{"formula": "zinc-blende silicon carbide", "case": "substitutional K impurity at the Si site (KSi), defect density 1e20 cm-3, +1 charge state, 2 unpaired spins, 300 K, BTE-RTA, electron-phonon scattering not included", "xc": "r2SCAN + T-matrix and Boltzmann transport", "remark": "this method missed its lab check on dopants that give free carriers; the defect's scattering is probably a little low; leaves out scattering by the defect's spin or reorientation; may not be converged in the phonon mesh", "phonon frequency at 50% cumulative lattice thermal conductivity [THz]": 2.1, "phonon mean-free-path threshold below which 50% of heat conduction occurs [nm]": 2000}